Within scalar-relativistic CCSD(T), an isolated pair of neutral Br and Cs atoms (lowest electronic state found, spin-unrestricted) (remark: unlike r2SCAN's) is found to have a Nα − Nβ at R = 1.4 Å of 0.00.
a Si dangling bond (backed by three N) near the interface of Si3N4 on the polar faces of GaN (1.0 Å into the amorphous Si3N4 from interface 2, the N face, (000-1), of GaN against Si3N4, total charge 0, reaction: Si-H → bare Si + H on a nearby anion) was studied in HSE06 (remark: one path at one site in one model; the bonds that change differ from those named; not checked against measurements), where its ΔE‡ (forward) equals 1.93 eV, its activation energy for the reverse reaction, Ea,r equals 0.68 eV and its reaction energy ΔEr (EFS − EIS) equals 1.25 eV.
Within r2SCAN + harmonic transition-state theory, the Si_3≡Si• defect near the interface of SiO2 on Si-strained Si0.75Ge0.25(001) (0.8 Å into the Si0.75Ge0.25 from interface 2, total charge -1, reaction: Si-H → H in one of that atom's back bonds) (remark: one path at one site in one model; a carrier stays in the bands, so the reacting atoms have another charge; only H's modes are counted; no tunnelling; the same calculation in HSE06 missed its lab check) is found to have a KIE (kH/kD) of the forward reaction at 125 °C of 1.8, a KIE (kH/kD) of the forward reaction at 400 °C of 1.6, a deuterium kinetic isotope effect (kH/kD) for the backward reaction at 125 °C of 1.5 and a deuterium kinetic isotope effect (kH/kD) for the backward reaction at 400 °C of 1.4.
MoN, amorphous phase (non-spin-polarized) was studied in PBEsol on rescaled r2SCAN cells (remark: not checked against measurements; a learned potential made the glass), where its density equals 8.08 g/cc.